First-principles data

Within DFT (r2SCAN), SrHgSn (#186) (+1% uniaxial strain along [0001]) (remark: without LO-TO splitting) is found to have a highest phonon wavenumber at q = 0 (without LO–TO splitting) of 135 1/cm.

PdNiCu4 (#123) was studied in SevenNet-l3i5 (machine-learned potential) (remark: without LO-TO splitting), where its highest phonon wavenumber at q = 0 (without LO–TO splitting) equals 264 1/cm.

Within PET-OMat-S (machine-learned potential), Cd4Pb2SSe5 (#156) is found to have a cell volume per atom of 32 Å³/atom.

Within HSE03, LaYMn2Ru2P4 (C222) is found to have a cell volume per atom of 16 Å³/atom.